Simulation summary

* 4-layer stack of MoSi2N4 in AbBcBbA CaAbAaC AbBcBbA BcCaCcB stacking, sites labeled bottom to top, uppercase for anions and lowercase for cations: HSE06 on r2SCAN+rVV10 geometries (remark: not checked against measurements) wavefunction weight on layer 1 from the bottom at the conduction band edge Ec 0.00 %, wavefunction weight on layer 2 from the bottom at the conduction band edge Ec 0.00 %, wavefunction weight on layer 3 from the bottom at the conduction band edge Ec 0.00 %, wavefunction weight on layer 4 from the bottom at the conduction band edge Ec 100 %
* a 4-layer stack of GaSe in AbbA BccB AbbA BaaB stacking, sites lettered from the bottom, anions in capitals: rev-vdW-DF2 with spin-orbit coupling (remark: not checked against measurements) wavefunction weight on layer 1 from the bottom at the conduction band edge Ec 21 %, wavefunction weight on layer 2 from the bottom at the conduction band edge Ec 29 %, wavefunction weight on layer 3 from the bottom at the conduction band edge Ec 29 %, wavefunction weight on layer 4 from the bottom at the conduction band edge Ec 21 %